formula & space group & system & method & remark & result \\
\hline
zinc telluride & - & point defect Pd_i & DD-RSH-CAM & a lower state may be missing; spin-orbit coupling matters here, and is left out; less sure for a partly filled d or f shell; this method missed its lab check & (+/0) donor level above the valence band 0.44 eV; (+/0) donor level below the conduction band 2.37 eV \\
hafnium silicate & I4_1/amd & F_O–H_i, charge +1, spin 1/2, about C1 symmetry, nucleus: Si with 3 O at 1.60 to 1.61 Å and 1 F at 1.70 Å, 1.98 Å from the atom with the most spin & HSE & this charge is never the stable one; the isotropic part lacks core polarization & ²⁹Si HFC Axx (principal value of smallest magnitude) 16.1 MHz; middle principal silicon-29 HFC value by magnitude 26.4 MHz; silicon-29 hyperfine interaction along the principal axis of strongest coupling 27.0 MHz \\
rutile germanium dioxide & - & point defect Cr_Ge, net spin 1 μB at charge +1 and 2 μB at charge 0 & DD-r2SCAN & a lower electronic state was found; such values missed their lab check & E_rel (q = +1, from the q = 0 geometry) 0.76 eV; SHR in charge state +1, from the geometry of charge state 0 10; effective phonon frequency ħΩ for charge state +1 in the +1/0 configuration coordinate diagram 65 meV; E_rel (q = 0, from the q = +1 geometry) 0.81 eV; SHR in charge state 0, from the geometry of charge state +1 11; effective phonon frequency ħΩ for charge state 0 in the +1/0 configuration coordinate diagram 68 meV \\
Zn 2-atom cluster on dimerized Si(100)-(2×1) carrying a single H on every dimer atom & - & lowest form found, unreacted with the surface & r2SCAN+rVV10 & this method missed its lab check & Eb = [n E_adatom/slab − E_cluster/slab − (n − 1) E_slab]/n 0.11 eV; reaction energy for cluster(N) → cluster(N−1) + isolated adatom, all adsorbed 0.23 eV; energy per atom above the bulk-metal reference 1.30 eV; cohesive energy per atom of the adsorbed cluster, including its bonding to the surface, vs. free atoms (positive = bound) 0.39 eV \\
low-cristobalite SiO2 (101) facet terminated by single silanols at 4.9/nm² & - & Mn atom (in C7H9Mn; bonded to 5 C, and to 2 O of the surface) of the adsorbed product of the step O-H* + Mn(EtCp)2 → O-Mn(EtCp)* + EtCpH, coverage 0.61 per nm² & r2SCAN on r2SCAN+rVV10 geometries & the product may have lower forms; less sure, as electrons probably drifted into a level that the hole pulls down & Q_Bader of Mn (final state, incl. core-hole charge) 1.46 e; spin magnetic moment localised on the manganese site with the core-level vacancy present 3.61 μ_B; ΔN_Bader of the adsorbate (core-hole state minus ground state, overestimates charge transfer) 0.24 \\
Ru(0001), with a quarter layer of O in hcp hollows (2×2) & - & N atom (bonded to H and 2 C, and to Ru of the surface) of intact adsorbed HNEtMe, coverage 0.99 per nm² & r2SCAN ΔSCF on r2SCAN+rVV10 geometries & not checked against measurements & core-level N 1s binding-energy shift (relative to N bonded to H and 2 C in gaseous HNEtMe, after adding the adsorbate-free surface's work function) 0.16 eV; initial-state part of the N 1s shift (relative to N bonded to H and 2 C in gaseous HNEtMe, after adding the adsorbate-free surface's work function) 3.01 eV; final-state (screening) part of the N 1s shift (relative to N bonded to H and 2 C in gaseous HNEtMe, after adding the adsorbate-free surface's work function) -2.85 eV \\
gallium nitride & - & Mn_Ga–N_i, charge +1, spin 2, about Cs symmetry, nucleus: Mn with 5 N at 1.83 to 2.03 Å, part of the defect and with the most spin & r2SCAN on HSE06 geometries & a state with opposed spins is lower; not HSE06's ground state & spin density integrated over the atom's Voronoi cell 2.989 electrons \\
rutile SnO2 & P42/mnm & vanadium (V, which isn't a vacancy) on Sn's site, net spin 0 μB at charge +1 and 1 μB at charge 0 & DD-r2SCAN & - & ΔQ in the one-dimensional configuration coordinate diagram (+1/0) 2.81 amu^½ Å; max. atomic displacement, +1/0 0.15 Å \\